Computed values

Pd12Mn3Sb (P4/mmm, no. 123) by PBEsol => density of states within about 0.4 eV of the Fermi level 0.826 states/eV per atom, spin polarisation near the Fermi level 14.81 %, largest spin moment on one atom 3.937 μB
Al2LaCaSi2 (P-3m1, no. 164), zirconium on the calcium site, 1 out of 4 by HSE06 => density of states within about 0.4 eV of the Fermi level 0.277 states/eV per atom
NiCoTi2Si2 (Pmc21, no. 26) by HISS => density of states within about 0.4 eV of the Fermi level 0.438 states/eV per atom
GaInMg14 (P4/mmm, no. 123), neutral magnesium vacancy (site 3 of 5), 64-site supercell by SG4 (remark: doubtful) => density of states within about 0.4 eV of the Fermi level 0.388 states/eV per atom
WNb2ZrN4 (P3m1, no. 156) by r2SCAN => density of states within about 0.4 eV of the Fermi level 0.300 states/eV per atom
AgPt (Pmmn, no. 59) by LDA (VWN) => density of states within about 0.4 eV of the Fermi level 0.476 states/eV per atom
AuRu2Nb2 (P4/mbm, no. 127), neutral niobium antisite on the gold site, 30-site supercell by SG4 => density of states within about 0.4 eV of the Fermi level 0.757 states/eV per atom
MoV2 (Fd-3m, no. 227), neutral molybdenum vacancy, 24-site supercell by MS1 => density of states within about 0.4 eV of the Fermi level 1.059 states/eV per atom
C38-type AlMnGe, nickel on the germanium site, doped with 12.5% nickel by r2SCAN => density of states within about 0.4 eV of the Fermi level 0.387 states/eV per atom, spin polarisation near the Fermi level -0.27 %, net spin moment of the cell 18.34 μB, largest spin moment on one atom 2.523 μB
Co2RhNb (P4/mmm, no. 123) by LDA => density of states within about 0.4 eV of the Fermi level 0.986 states/eV per atom
AuPdPt2Ba6 (R3, no. 146), neutral native palladium interstitial, 30-site supercell by rev-vdW-DF2 => density of states within about 0.4 eV of the Fermi level 0.544 states/eV per atom
CoAl7Pd4 (Immm, no. 71), close dopant pair by PBEsol => density of states within about 0.4 eV of the Fermi level 0.544 states/eV per atom, spin polarisation near the Fermi level -26.37 %, net spin moment of the cell 2.505 μB, largest spin moment on one atom 1.444 μB
KNa2 (P63/mmc), neutral Na-on-K antisite, 36-atom cell by HSE06 => density of states within about 0.4 eV of the Fermi level 0.513 states/eV per atom
Sn2Co (I4/mcm, no. 140) by PBEsol => density of states within about 0.4 eV of the Fermi level 0.559 states/eV per atom
Nb4Ta4AsP7 (Cm, no. 8), hafnium on the tantalum site (site 2 of 4), 1 out of 8 by HISS => density of states within about 0.4 eV of the Fermi level 0.160 states/eV per atom
AlCo2Mn (Fm-3m, no. 225), silicon on the aluminum site, 1 out of 8 by r2SCAN => density of states within about 0.4 eV of the Fermi level 0.628 states/eV per atom, spin polarisation near the Fermi level 33.79 %, net spin moment of the cell 33.61 μB, largest spin moment on one atom 3.058 μB